Simulation summary

formula  space group  case  theory  remark  result
CeRuAsO  P4/nmm  (100) surface, 4.1 Å film  PBEsol  -  computed band gap 0.00 eV
YLuO3  R-3, rhombohedral  (0001) slab, 19.8-Å-thick slab  PBEsol  -  electron affinity 1.09 eV
MoAl4  I4/m, tetragonal  (100) slab, 6.5-Å-thick slab  HSE06  doubtful: it includes the strain energy of another functional's geometry  surface energy 1.98 J/m²
Y3Au3Ag3In2Ga  Imm2, orthorhombic  -  WC  doubtful: it includes the strain energy of another functional's geometry  energy of mixing from YAuAgIn and YAuAgGa in the F-43m structure -0.327 meV/atom
BaAuGa2  -  (001)-oriented slab, ca. 14 Å thick, in the ordered crystal's own setting, outermost Ga sites occupied by Cd  PBEsol  -  density of states within about 0.2 eV of the Fermi level 0.578 states/eV per atom
Fe3Ga  Pm-3n  Co substituting for Fe, 1 in 24  r²SCAN  -  density of states within about 0.4 eV of the Fermi level 0.554 states/eV per atom; spin polarisation near the Fermi level -31.40 %; net spin moment of the cell 60.08 μB; largest spin moment on one atom 2.776 μB
MoRuNi  P21/m, monoclinic  (010) slab, 8.4-Å-thick slab  HSE06  -  density of states within about 0.2 eV of the Fermi level 0.637 states/eV per atom
MgCu2SiSe4  Pmn21  Bi substituting for Si, 1 in 4  r²SCAN  -  lattice constant a 8.034 Å; lattice constant b 6.880 Å; lattice constant c 6.596 Å; mean distance from the doped site to its 4 nearest neighbours 2.734 Å; change in volume per atom 3.754 %
Mg3Y3AuCu2  P-62m, hexagonal  -  PBEsol  -  bulk modulus 68 GPa
Y2Cu6Al  P-3m1, trigonal  -  r²SCAN  -  volume 15.9 Å³ per atom
ordered Zr1.5Ti1.5TaSi4  Pm, monoclinic  -  r²SCAN  -  lattice constant a 5.127 Å; lattice constant b 3.683 Å; lattice constant c 13.44 Å
Ba2VPO7  Cm, monoclinic  neutral O vacancy (site 2 of 5), supercell of 33 atoms  HSE06  -  mean outward shift of the defect site's first shell of neighbours -0.367 Å; largest shift of a host atom 0.384 Å
Zr2Cu2Ga3  P21/m  neutral Cu-on-Ga antisite (3-fold site), 28-atom cell, from the pure elements  PBEsol  -  formation energy 1.24 eV
pyrite-type GeN2  -  -  LDA  -  computed widest gap near the Fermi level 2.488 eV; computed gap between filled and empty levels 2.488 eV
MgZr4N5  I4/m, tetragonal  substitutional H impurity at the N site (next to 2 Mg and 4 Zr), sublattice concentration 1/15  r²SCAN  -  density of states within about 0.4 eV of the Fermi level 0.240 states/eV per atom
LiZnPO4  I-4, tetragonal  (100) slab, 11.8-Å-thick slab  SCAN  -  ionization potential 7.99 eV
Ag4TeO4S  P213  C substituting for S, 1 in 4  PBEsol  doubtful: the moment doesn't fit the electron count, so bands are partly filled on this k-mesh  computed widest gap near the Fermi level 0.719 eV; computed gap between filled and empty levels 0.000 eV
Y3SbO6  R-3, rhombohedral  -  LAK  -  mean electron effective mass 2.70 electron masses
ordered Bi2Te2Se0.5S0.5  P2/m, monoclinic  -  rev-vdW-DF2  -  bulk modulus 32 GPa
MgAu4Zn2Al  R-3m, rhombohedral  (10-10) slab, 5.2-Å-thick slab  PBEsol+D3(BJ)  -  computed band gap 0.00 eV
Ga5AlAs4Sb2  Pmm2, orthorhombic  neutral Al on the As site (site 1 of 4), supercell of 24 atoms  r²SCAN+D4  -  computed widest gap near the Fermi level 0.537 eV; computed gap between filled and empty levels 0.000 eV
Ni3Sn2  R-3m  (10-11) surface, 17.6 Å film  r²SCAN  -  mean distance to the nearest neighbour 2.516 Å; distance between the film's outermost nuclei 16.66 Å; shortest distance between two atoms 2.371 Å
BaMg6Sn2  P4/mmm, tetragonal  neutral Sn vacancy, supercell of 36 atoms  r²SCAN+SOC  -  density of states within about 0.4 eV of the Fermi level 0.328 states/eV per atom
MnIr5  Cmmm, orthorhombic  (010) slab, 11.4-Å-thick slab  HSE06  -  density of states within about 0.2 eV of the Fermi level 0.719 states/eV per atom; spin polarisation near the Fermi level 23.83 %; largest spin moment on one atom 3.805 μB
SnSi9  Cm  Al substituting for Si (site 4 of 5), 1 in 45  r²SCAN  -  lattice constant a 6.815 Å; lattice constant b 19.67 Å; lattice constant c 3.922 Å; mean distance from the doped site to its 4 nearest neighbours 2.478 Å; change in volume per atom 0.427 %
Co2AlSi2  P-3m1, trigonal  substitutional Mn impurity at the Al site, sublattice concentration 1/6  MACE-MPA-0 (machine-learned potential)  -  substitution energy 0.85 eV
Th2NSbO  -  (100) film, about 10 Å thick, with Hf for the outermost Th  PBEsol  -  work function 3.58 eV
Mg3Y4Bi  R-3m, rhombohedral  -  PBEsol  -  density of states within about 0.2 eV of the Fermi level 0.774 states/eV per atom
FeCo2  C2/m, monoclinic  (001) slab, 7.9-Å-thick slab  PBEsol  -  net magnetic moment 2.07 μB per atom
K2LiInAs2  Cmce  (110) surface, 9.9 Å film  PBEsol  -  electron affinity 2.86 eV
ScHf3N2  P-3m1, trigonal  neutral interstitial H, supercell of 36 atoms  MS0  -  density of states within about 0.4 eV of the Fermi level 0.641 states/eV per atom
ordered GeSe0.5Te0.5  P21/m, monoclinic  -  rev-vdW-DF2  doubtful: the gap is so narrow that the bands may be inverted  mean electron effective mass 0.18 electron masses